Computed values

Q: What does HSE06 give for a defect pair of H at an interstitial site and a missing In atom in indium gallium zinc oxide (P2/m, #10) (ordered-cation cell, In site, coordination number 6 (O), d_avg = 2.19 Å, M = 2 μB (q = +2), M = 1 μB (q = +1)) (remark: the same atoms are lower as another defect; one vibration describes it poorly; from an extrapolated curve; such values missed their lab check)?
A: The mean number of phonons emitted (Huang–Rhys factor) on relaxing in charge state +2 from the charge +1 geometry is 84.

Task: estimate the DD-r2SCAN result for B at an interstitial site in alpha-quartz silicon dioxide (total spin moment of 0 μB in the +3 charge state and 1 μB in the +2 charge state) (remark: one charge is never the lowest (negative U); an unsure charge correction; one vibration describes it poorly; from an extrapolated curve; such values missed their lab check).
Answer: mean number of phonons emitted (Huang–Rhys factor) on relaxing in charge state +2 from the charge +3 geometry 74